First-principles data

Within RPBE ΔSCF on r2SCAN+rVV10 geometries, a surface Cu atom (bonded to 9 Cu, and to Br of the adsorbate; level with the adsorbate-free surface's top heavy atom; one of 5 alike) beside reacted SiBr4 (split into Br3Si (on Cu) and Br (on Cu)) on adsorbate-free Cu(111) (at a coverage of 1.14/nm²) (remark: its lab check passed, but had no case like this; other products may be lower) is found to have a core-level Cu 2p3/2 binding energy (from the Fermi level, calibrated to one measured line) of 932.62 eV and a core-level Cu 2p3/2 binding-energy shift (relative to the substrate's own line) of -0.19 eV.